DFT results

We ran DFT (r2SCAN) on MgZnO2 (Pmc21) with 6.25% of the O sites occupied by F (2.6×10²¹ cm⁻³) (ordered alloy, periodic array of neutral dopants, site beside 2 Mg and 2 Zn, at the undoped r2SCAN lattice, site symmetry m, no spin-orbit coupling) (remark: not checked against measurements) and found that its computed band gap Eg of the undoped host is 2.657 eV.
When a shorted parallel-plate capacitor made of (0001)-oriented WZ Al0.67Sc0.33N and (111)-oriented, titanium-terminated TiN electrodes (8 cation planes thick, ordered alloy with zigzag chains of the rarer cation, rock-salt TiN strained to fit the film, single domain, with Al in place of the metal of the electrode's first plane at its top interface, polarized toward the top interface) is calculated with r2SCAN+rVV10 (remark: not checked against measurements; the electrode is strained by up to 5.6%), the out-of-plane polarization at the film center normalized to the bulk value is 105 %.
We ran hybrid DFT (HSE06) on a mercury substitutional in diamond-cubic germanium (at the measured lattice, charge -1, spin 1/2, about Cs symmetry, nucleus: Ge with 4 Ge at 2.44 to 2.45 Å, 3.94 Å from the atom with the most spin) (remark: probably depends on the cell's size; sensitive to the k-mesh; the isotropic part lacks core polarization) and found that its smallest-magnitude principal value of the ⁷³Ge hyperfine tensor is -3.04 MHz, its ⁷³Ge hyperfine principal value A2 (ordered by magnitude) is -3.11 MHz and its principal ⁷³Ge HFCC of greatest magnitude is -7.88 MHz.
When Ir migration by the vacancy mechanism in NiAl in Pm-3m (starting from Ir on Al's site and a vacancy of Al, whose lowest pair has Ir moved to Ni's site, rich limits set by the pure elements or spontaneous vacancies, ignoring other compounds) is calculated with DFT (r2SCAN) (remark: this method missed its lab check; a lower, disordered structure isn't counted; an upper bound; diffusion in real samples may be far faster), the Ni-rich activation energy for diffusion via equilibrium vacancies is 2.93 eV and the Al-rich activation energy for diffusion via equilibrium vacancies is 3.98 eV.